First-principles data

We ran DFT (r2SCAN) on P incorporated on the O sublattice (P$_{\mathrm{O}}$) (site 4 of 5) in LiHFeAsO$_{5}$ (P$\bar{1}$, No. 2) (1-in-20 replacement) (remark: not the ground state; doubtful: a label or description may not fit the structure that was computed) and found that its mean distance from the doped site to its nearest neighbour is 2.077 Å.

We ran hybrid DFT (HSE06) on a neutral missing Zr atom (v$_{\mathrm{Zr}}$) in Zr$_{2}$In$_{9}$ (P$\bar{3}$, No. 147) (33-atom supercell) and found that its density of states within about 0.4 eV of the Fermi level is 0.339 states/eV per atom.